At the DFT (r2SCAN) level, tetragonal InZn₂Rh₄Mg (space group #123) shows a R at λ = 450 nm of 52 %, a R at λ = 550 nm of 51 %, a R at λ = 633 nm of 50 % and a R at λ = 650 nm of 51 %.
At the DFT (r2SCAN) level, Mn3Ir (space group Cmcm) shows a mean Bader effective charge Q_B of Mn of 0.52 e and a mean Bader effective charge Q_B of Ir of -1.57 e.
At the r2SCAN+rVV10 level, monoclinic In₂CuSe₄ (space group #12) shows a mean atomic volume of 23.5 A^3/atom.
At the DFT (r2SCAN) level, TaCoGa (space group P-6m2) shows a Drude plasma energy ħΩ_p of 4.56 eV, a r.m.s. Fermi speed of 4.54 ×10⁵ m/s, a figure of merit ρ_0λ of 11.2 ×10⁻¹⁶ Ω m², a lowest plasma frequency ω_p of 3.86 eV, a maximum Drude plasma frequency of 5.70 eV and a resistivity × MFP along the best axis of 6.81 ×10⁻¹⁶ Ω m².